| Compound | Symmetry | Method | Remark | Result |
|---|---|---|---|---|
| CuGaPdZn | F-43m | MACE-MPA-0 (machine-learned potential) | - | wavenumber of the lowest-lying optical phonon at the Brillouin zone centre (negative if imaginary) 101.0 cm⁻¹ |
| AgCu₂PSe₄ | I-42m | PBEsol | doubtful: the gap is so narrow that the bands may be crossed or inverted | computed direct gap E_g,dir 0.077 eV |